Computed values

We ran r2SCAN on Mg2Pd3Cu3 [Pmmm] and found that its Pd 4d orbital occupancy per atom is 9.6, its occupied Pd 4d band center relative to the Fermi level is -2.98 eV, its Cu 3d orbital occupancy per atom is 9.8 and its occupied Cu 3d band center relative to the Fermi level is -2.62 eV. When Co3Pt12Zn [P4/mmm] is calculated with r2SCAN, the Co 3d orbital occupancy per atom is 7.5, the occupied Co 3d band center relative to the Fermi level is -2.78 eV, the Pt 5d orbital occupancy per atom is 9.0, the occupied Pt 5d band center relative to the Fermi level is -3.57 eV, the Zn 3d orbital occupancy per atom is 10 and the occupied Zn 3d band center relative to the Fermi level is -7.24 eV. When Ba3ZnIn3 [C2/m] is calculated with r2SCAN, the In 5p orbital occupancy per atom is 2.9 and the occupied In 5p band center relative to the Fermi level is -1.41 eV. We ran r2SCAN on Y2MnPt3Ga4 [P-4m2] and found that its Y 4d orbital occupancy per atom is 1.9, its occupied Y 4d band center relative to the Fermi level is -2.62 eV, its Mn 3d orbital occupancy per atom is 5.5, its occupied Mn 3d band center relative to the Fermi level is -3.11 eV, its Pt 5d orbital occupancy per atom is 9.0 and its occupied Pt 5d band center relative to the Fermi level is -3.80 eV. When C17H10ClF4N3 [P-1] is calculated with r²SCAN+rVV10, the C 2p orbital occupancy per atom is 2.6, the occupied C 2p band centre relative to the VBM is -5.17 eV, the H 1s orbital occupancy per atom is 0.7, the occupied H 1s band centre relative to the VBM is -5.47 eV, the N 2p orbital occupancy per atom is 3.5 and the occupied N 2p band centre relative to the VBM is -4.22 eV. We ran r2SCAN on Sc3Rh2In [P4/mmm] and found that its Sc 3d orbital occupancy per atom is 1.8, its occupied Sc 3d band center relative to the Fermi level is -2.47 eV, its Rh 4d orbital occupancy per atom is 8.4, its occupied Rh 4d band center relative to the Fermi level is -3.02 eV, its In 5s orbital occupancy per atom is 1.2 and its occupied In 5s band center relative to the Fermi level is -5.86 eV. We ran r2SCAN on PtCu15Zn4 [P4/mmm] and found that its Pt 5d orbital occupancy per atom is 9.3, its occupied Pt 5d band center relative to the Fermi level is -3.38 eV, its Cu 3d orbital occupancy per atom is 9.8, its occupied Cu 3d band center relative to the Fermi level is -3.10 eV, its Zn 3d orbital occupancy per atom is 10 and its occupied Zn 3d band center relative to the Fermi level is -7.69 eV. We ran r2SCAN on Y8CoSn2 [C2/m] and found that its Y 4d orbital occupancy per atom is 2.0, its occupied Y 4d band center relative to the Fermi level is -1.32 eV, its Co 3d orbital occupancy per atom is 7.9, its occupied Co 3d band center relative to the Fermi level is -1.81 eV, its Sn 5s orbital occupancy per atom is 1.4 and its occupied Sn 5s band center relative to the Fermi level is -7.54 eV.